VGa (Cmcm) by GAM -> electronic density of states near the Fermi level (within about 0.2 eV) 0.637 states/eV per atom, average electron speed at the Fermi level 2.604 10⁵ m/s
LiCaAs (P-6m2) by PBEsol -> shear modulus (VRH average) 29.13 GPa, E_VRH 71.89 GPa, C11 106.5 GPa, C12 31.65 GPa, C13 7.73 GPa
Ta2NbAsP2 (Amm2), ε_[001] = -3%, uniaxial by HSE06 (remark: without LO-TO splitting) -> highest-frequency Γ mode without LO–TO splitting 391 cm^-1
RhNiCuSn (F-43m), on the lattice of RhNiCuGa by HSE06 (remark: doubtful: the cells may be in different spin or electronic states, so their differences needn't come from the stated change) -> net spin moment 0.11 μ_B/atom
InAl3P2SbAs (Cm) by HSE06 -> ω_max(Γ) of the simulation cell 394.8 cm^-1, excess enthalpy over a mechanical mixture of Cmm2 InAl3P2Sb2 and Cmm2 InAl3P2As2 11.94 meV/atom
Rb4Na2PAs (P-6m2) by r2SCANh -> calculated lowest direct bandgap 0.963 eV
MgHfO3 (R3c) by DD-RSH-CAM -> calculated lowest direct bandgap 8.435 eV
MgZnO2 (I41/amd) by PBEsol (remark: without LO-TO splitting) -> highest-frequency Γ mode without LO–TO splitting 493 cm^-1